Simulation summary

unsupported 5-cation-layer ZrO₂ (111) slab cleaved from the monoclinic P21/c phase, peroxo groups on both surfaces from 1 additional O per 49 Å² on each / one-shot HSE06 on r2SCAN+rVV10 orbitals and geometries (remark: not checked against measurements) / surface energy (mean of both faces, relative to the crystal and free O2 at 0 K) 1.4 J/m² / energy relative to the bulk monoclinic (P21/c) phase and free O2 at 0 K 427.6 meV per cation / energy change from the bare film (per O added as a peroxide, taking up O2, negative if favorable) 0.445 eV / change in ionisation energy from the bare film (from the bulk band edge, mean of both faces) 0.25 eV
K₂Cu₅Te₅ (#63), r2SCAN-relaxed structure, a < b < c / PBEsol + Boltzmann transport with a constant relaxation time (remark: the same calculation in r2SCAN missed its lab check on Hall coefficients for a constant mean free path; without dispersion, so weakly bound layers or chains may lie too far apart; a component's sign depends on the scattering that is assumed; may not be converged; so anisotropic that a polycrystal's value can lie far from the mean; numerically unsure, as it hardly conducts in one direction) / ordinary weak-field Hall coefficient at 295 K (negative if electron-like) (field along a) -182 ×10⁻¹⁰ m³/C / ordinary weak-field Hall coefficient at 295 K (negative if electron-like) (field along b) 13.0 ×10⁻¹⁰ m³/C / ordinary weak-field Hall coefficient at 295 K (negative if electron-like) (field along c) -4.47 ×10⁻¹⁰ m³/C / ordinary weak-field Hall coefficient at 295 K (negative if electron-like) (averaged over directions) -57.9 ×10⁻¹⁰ m³/C
the first transition state in the aqueous oxidation of the Si-H bond of Si(SiH3)(NH2)(OH)-H (a cluster model of silicon with nitrogen) by H2O2, 3 further explicit waters, etchant at 1 mol/L, multistep oxidation; at this point: Si-O forms and H transfer / ωB97M-V/SMD//B3LYP-D4 / Si-H Wiberg bond order (bond to the leaving group) 0.86 / intrinsic atomic orbital charge on the central Si 1.15 e / intrinsic atomic orbital charge on the leaving H -0.19 e / Si-O Wiberg bond order (forming bond) 0.18
Te–Te pair (neutral atoms, isolated), ΔE = E_pair − ΣE_atom, lowest electronic state identified / scalar-relativistic MP2 (remark: not checked against measurements) / interaction energy (1.5 Å apart) 41.35 eV / interaction energy (1.6 Å apart) 27.27 eV / interaction energy (1.8 Å apart) 10.37 eV / interaction energy (2 Å apart) 2.192 eV / interaction energy (2.2 Å apart) -1.440 eV / interaction energy (2.4 Å apart) -2.747 eV